ωB97X-D3(BJ) predicts that the transition state for the gas-phase protolysis reaction CrO<sub>2</sub>Cl<sub>2</sub> + H<sub>2</sub>O<sub>2</sub> → CrO<sub>2</sub>(OOH)Cl + HCl (singlet path) has a Cr-Cl distance (breaking bond) of 2.77 Å, a Cr-Cl Mayer bond order (breaking bond) of 0.43, a H-O distance (breaking bond) of 1.10 Å, a H-O Mayer bond order (breaking bond) of 0.62, a Cr-O distance (forming bond) of 1.97 Å and a Cr-O Mayer bond order (forming bond) of 0.83.